First-principles data

crystal & symmetry & case & method & remark & result \\
\hline
amorphous InGaZnO4 (cooled at 270 K/ps) & - & O atom (bonded to 1 In, 1 Ga and 1 Zn; 2.71 Å from the defect) at an O vacancy holding one H (charge +1; as H on metal; the missing O was bonded to 2 In and 1 Ga; nearest metals Ga at 1.9 Å, In at 2.1 Å, In at 2.5 Å, Ga at 3.5 Å and In at 3.5 Å) & r2SCAN & such values missed their lab check; a learned potential made the glass & C_Q(¹⁷O) 5.68 MHz; EFG tensor asymmetry 0.34 \\
an isolated pair of neutral B and Cd atoms & - & lowest electronic state found, spin-unrestricted & scalar-relativistic r2SCAN & - & expectation value of the total spin-squared operator S² at r = 1.5 Å 3.77; expectation value of the total spin-squared operator S² at r = 1.6 Å 3.77; expectation value of the total spin-squared operator S² at r = 1.8 Å 0.82; expectation value of the total spin-squared operator S² at r = 2 Å 0.86; expectation value of the total spin-squared operator S² at r = 2.2 Å 0.84 \\
clean silicon(001)-2×1 with its top two layers of germanium & - & reaction SiH4(g) → SiH3* + H* (dissociative adsorption) at the two atoms of one dimer (bare Ge and bare Ge), surface supercell of 2.36 nm² & RPBE//r2SCAN+rVV10 & r2SCAN+rVV10 missed its lab check on barriers & activation energy from the adsorbed state 0.77 eV; ΔE$_{TS}$ with reactants at infinite separation as reference 0.86 eV; reverse barrier 1.66 eV; overall barrier height, largest energy difference between any state and a later, higher one 0.86 eV \\
gas-phase reaction Al(CH3CH(CH2)CH3)2(N(CH3)2) → Al(CH3CH(CH2)CH2)(CH3CH(CH2)CH3) + HN(CH3)2 & - & - & ωB97M(2)//PBE0-D3(BJ) & the same calculation in ωB97M-V missed its lab check on main-group barriers; the saddle lies below the separated products & activation enthalpy ΔH‡ at 298 K, one step 169.0 kJ/mol \\
PtAl & P2$_1$3, No. 198 & freestanding 1.71 nm (100) film, 14 atomic layers thick, Al/Pt termination on both sides, each cut 0.92 Å above the adjacent Al/Pt layer, at 300 K, current ∥ the less conductive in-plane <100> axis, atomic-sphere projection & r2SCAN & - & layer-resolved ballistic conductance fraction (layer 1 from the top, mixed Al–Pt plane) 10.3 %; layer-resolved ballistic conductance fraction (layer 2 from the top, mixed Al–Pt plane) 9.9 %; layer-resolved ballistic conductance fraction (layer 3 from the top, mixed Al–Pt plane) 5.1 %; layer-resolved ballistic conductance fraction (layer 4 from the top, mixed Al–Pt plane) 6.3 %; layer-resolved ballistic conductance fraction (layer 5 from the top, mixed Al–Pt plane) 4.0 %; layer-resolved ballistic conductance fraction (layer 6 from the top, mixed Al–Pt plane) 4.6 % \\
PtSi & Pnma, No. 62 & freestanding 0.54 nm (010) film, 3 atomic layers thick, [001] transport direction, T = 300 K & r2SCAN & not checked against measurements & ballistic conductance normalised to width 3.14 G₀/nm; conductance per unit cross-section in the ballistic limit 0.449 ×10¹⁵ S/m²; ratio of ballistic conductance per cross-sectional area to that of the bulk 1.15; CRTA conductivity divided by the bulk value at identical τ 0.722 \\
interstitial H in amorphous In-Ga-Zn oxide (In:Ga:Zn = 2:2:1) & - & 168-atom sample no. 8 & HISS + transition-state theory with r2SCAN prefactors & a learned potential made the glass; the activation energy is too high, to judge by measurements & defect diffusivity at 100 °C in charge state +1, as log10(D in cm²/s) -18.9; defect diffusivity at 200 °C in charge state +1, as log10(D in cm²/s) -15.1; defect diffusivity at 300 °C in charge state +1, as log10(D in cm²/s) -12.5; defect diffusivity at 400 °C in charge state +1, as log10(D in cm²/s) -10.8 \\
gas-phase ion-pair formation e⁻ + TiMeCl3 → TiCl3⁻ + CH3⁺ + e⁻ & - & - & B2GP-PLYP-D3(BJ)//ωB97X-D3(BJ) & not checked against measurements & minimum energy thermochemically required for the reaction at 0 K 10.09 eV \\
gas-phase reaction TiCl4 + H2S → TiCl3(SH) + HCl & - & - & r2SCAN-D4//PBE0-D3(BJ) & not checked against measurements & reaction enthalpy at 298 K 54.2 kJ/mol \\
TiN & Fm$\bar{3}$m, No. 225 & random distribution of H on the N sublattice, c = 5.8/100 per lattice site, or 12% relative to N sites only, static ions, directional average & LDA + Kubo-Greenwood on PBEsol geometries & not checked against measurements & residual resistivity ρ$_0$ 68.7 uOhm cm; residual resistivity per unit defect concentration 12 μΩ cm per % of sites \\
clean alpha-Al$_2$O$_3$ (1$\bar{1}$02) & - & etch step HF(g) → F (on 1 Al) + H (on 1 O) (HF splitting its H-F bond, starting over Al and O), in-plane cell area of 1.22 nm² & HSE06-D3(BJ)//r2SCAN+rVV10 & - & calculated HOMO–LUMO gap of the thin slab before the step, including surface states 5.74 eV; energy of the highest occupied state of the initial slab, referenced to vacuum -7.38 eV; E$_{LUMO}$ (slab, before reaction, vs. vacuum) -1.64 eV; calculated band gap of the thin slab with adsorbed products, including surface states 5.71 eV \\
Ba-doped monoclinic Hf$_{0.5}$Zr$_{0.5}$O$_2$ (P21/c) with Ba on 3.12% of cation sites and charge-compensating vacancies on 1.56% of O sites & - & epitaxial constraint: polar phase (111), biaxial strain 0%, orientation of lowest energy for this phase, 1 SQS, Zr$_{16}$Hf$_{15}$BaO$_{63}$ & LDA & not checked against measurements & mean high-frequency relative permittivity 5.11 \\
adsorbate layer of NH$_3$ on CoSi$_2$(111) with Si termination & - & A = 1.12 nm² & rev-vdW-DF2 & not checked against measurements & average adsorption energy per adsorbate at a coverage of 0.9 nm⁻² (negative if bound) -0.87 eV; average adsorption energy per adsorbate at a coverage of 3.6 nm⁻² (negative if bound) -0.52 eV \\
hydroxylated α-cristobalite SiO$_2$(101) (4.9 OH/nm², single silanols) & - & etch step (*O)2HfF2 + HCl(g) → (*O)HfClF2···*OH (HCl adding across the Hf-O back bond; once the site has reacted with 1 HF; Hf in place of the reacting Si atom; the site also has a dative bond to *OH), in-plane cell area of 1.63 nm² & r2SCAN+rVV10 & - & product Hf-Cl bond length (new bond) 2.46 Å; product O-H bond length (new bond) 0.99 Å \\
rocksalt MgO & - & N replacing O ($\mathrm{N_{O}}$), charge +1, spin 1, about D3d symmetry, nucleus: O with 6 Mg at 2.10 to 2.15 Å, 2.92 Å from the atom with the most spin, mean of 6 alike & DD-PBE0 on HSE06 geometries & - & isotropic ¹⁷O HFCC -4.47 MHz; ¹⁷O axial hyperfine parameter b with A∥ = a + 2b -4.49 MHz; electric quadrupole interaction constant eQV_zz/h of O-17 -1.03 MHz; spin-up minus spin-down electron count in the atom's Voronoi cell 0.047 electrons \\
N_O in amorphous In-Ga-Zn-O (In:Ga:Zn = 5:1:6) & - & where the host O had one 1.82 Å bond to Ga and two bonds to In of 2.15 and 2.16 Å & HISS & a learned potential made the glass; not checked against measurements, and a related check on crystals missed; one site in one model; may include the glass's own relaxation & (+1/-1) thermodynamic transition level below the conduction band edge 0.51 eV; (+1/-1) thermodynamic transition level above the valence band edge 2.59 eV \\